Calculated properties

DFT (PBEsol) run on InGa₂Al₃Te₆, Cd dopant on a Ga site in a sheet, 1/6 substitution (remark: doubtful: the moment doesn't fit the electron count, so bands are partly filled on this k-mesh) finished: M_tot per cell = 0.508 μB, largest atomic spin magnetic moment = 0.110 μB
PBE+D3(BJ) run on SiSSe (space group #156), 2D form, 1L finished: computed E_g (direct) = 1.426 eV
DFT (PBEsol) run on InTe (space group I4/mcm), (101) surface, 10.8 Å film finished: surface energy = 0.42 J/m^2
r2SCAN meta-GGA run on Mg₃Sn (0001) (space group #194), t_film = 5.2 Å finished: work function φ = 3.85 eV